First-principles data

With PET-MAD-S 1.6 (machine-learned potential), we obtain for cubic Ti6Ga2BC (#225) a Voigt–Reuss–Hill shear modulus of 73.45 GPa, a VRH Young's modulus of 188.4 GPa, a Γ-point frequency of the computational cell's topmost phonon branch of 692.2 cm-1, a mixing enthalpy with respect to Pm-3m Ti3GaC and Pm-3m Ti3GaB of -3.849 meV/atom, a ν (Hill average) of 0.283 and a longitudinal sound speed in the polycrystalline material of 6.919 km/s.